Task: estimate the MS1 result for a neutral oxygen vacancy (V_O) (3-fold site) in IrLi2Na2O4 [C2/m] (periodic cell with 27 atoms) (remark: doubtful: the moment doesn't fit the electron count, so bands are partly filled on this k-mesh).
Answer: total magnetic moment per cell 1.636 μ_B and largest atomic spin magnetic moment 0.648 μ_B

Task: estimate the DFT-HSE06 result for an antimony dopant on a tantalum site (Sb_Ta) in Ba2O6RuTa [Fm-3m] (1 out of 4).
Answer: total magnetic moment per cell 4 μ_B and largest atomic spin magnetic moment 0.839 μ_B

Task: estimate the N12 result for neutral iron on the sulfur site (Fe_S) in α-FeO4S (periodic cell with 36 atoms) (remark: doubtful: the moment doesn't fit the electron count, so bands are partly filled on this k-mesh).
Answer: total magnetic moment per cell 21.76 μ_B and largest atomic spin magnetic moment 3.672 μ_B

Task: estimate the DFT-PBEsol result for a neutral nitrogen vacancy (V_N) (next to 1 Al and 3 Ga) in ordered Ga2.5Al0.5N2P [P3] (periodic cell with 36 atoms) (remark: doubtful).
Answer: total magnetic moment per cell 0.185 μ_B and largest atomic spin magnetic moment 0.016 μ_B

Task: estimate the rVV10 result for a tellurium dopant on a copper site (Te_Cu) in orthorhombic CuGeO3 (1 out of 8) (remark: not the ground state).
Answer: total magnetic moment per cell 7 μ_B and largest atomic spin magnetic moment 0.608 μ_B

Task: estimate the DFT-PBEsol result for Ti substituting for Ga in Ga2S2Te [I41md] (1 in 12).
Answer: total magnetic moment per cell 1 μ_B and largest atomic spin magnetic moment 0.704 μ_B

Q: What does mTASK give for a neutral thallium vacancy (V_Tl) in AlLi2Se4Tl [I-4] (periodic cell with 40 atoms)?
A: The total magnetic moment per cell is 0.996 μ_B and the largest atomic spin magnetic moment is 0.298 μ_B.

Q: What does DFT-r2SCAN give for a copper dopant on a cobalt site (Cu_Co) (site 2 of 2) in Al4Co3Ni [P4/mmm] (1 out of 12) (remark: doubtful)?
A: The total magnetic moment per cell is 4.311 μ_B.

Task: estimate the DFT-r2SCAN result for a neutral hydrogen interstitial (H_i) in ordered Rb0.5K0.5IO3 [Pm] (periodic cell with 30 atoms).
Answer: total magnetic moment per cell 1 μ_B

Task: estimate the PBEsol+SOC result for a neutral barium self-interstitial (Ba_i) in BaCr2O8Tl2 [R-3m] (periodic cell with 26 atoms).
Answer: total magnetic moment per cell 1.98 μ_B, largest atomic spin magnetic moment 0.776 μ_B and maximum absolute m_orb over all atomic sites 0.053 μ_B

Task: estimate the DFT-r2SCAN result for a neutral chlorine vacancy (V_Cl) in Ba2Cl2NiO10Te4 [P-1] (periodic cell with 38 atoms).
Answer: total magnetic moment per cell 3 μ_B and largest atomic spin magnetic moment 1.645 μ_B

Q: What does r²SCAN+rVV10 give for an iron dopant on a titanium site (Fe_Ti) in Lu2MgO6Ti [P21/c] (1 out of 4)?
A: The total magnetic moment per cell is 4 μ_B and the largest atomic spin magnetic moment is 3.244 μ_B.

Q: What does SCAN+rVV10 give for neutral tin on the sulfur site (Sn_S) (site 4 of 4) in Pt2S8SnTi [P2/m] (periodic cell with 24 atoms) (remark: doubtful: the moment doesn't fit the electron count, so bands are partly filled on this k-mesh)?
A: The total magnetic moment per cell is 0.740 μ_B and the largest atomic spin magnetic moment is 0.283 μ_B.

Task: estimate the r²SCAN+rVV10 result for Zr substituting for Bi in Ba2BiNbO6 [C2/c] (1 in 4).
Answer: total magnetic moment per cell 1 μ_B and largest atomic spin magnetic moment 0.381 μ_B

Task: estimate the DFT-PBEsol result for a lead dopant on a silver site (Pb_Ag) in AgCrSe3Sr [P21/m] (1 out of 4).
Answer: total magnetic moment per cell 13 μ_B and largest atomic spin magnetic moment 3.180 μ_B

Task: estimate the DFT-PBEsol result for a calcium dopant on a tantalum site (Ca_Ta) in trirutile-type MgO6Ta2 (1 out of 8) (remark: doubtful: the moment doesn't fit the electron count, so bands are partly filled on this k-mesh).
Answer: total magnetic moment per cell 1.891 μ_B and largest atomic spin magnetic moment 0.479 μ_B